DFT results

Compound & Symmetry & Case & Theory & Remark & Lowest migration barrier over all orientations under +2% biaxial strain in the (001) plane [eV] \\
\hline
zinc-blende AlAs & F-43m & Ga migration by the interstitial mechanism, path: the lowest for long-range travel, charge +1 & r2SCAN meta-GGA & it may have changed its form; not checked against measurements & 1.220 \\
bixbyite yttrium(III) oxide & - & migration of the antimony interstitial, path: the lowest for long-range travel, charge -1 & r2SCAN meta-GGA & a rival form or path lies close; it may have changed its form; not checked against measurements & 1.539 \\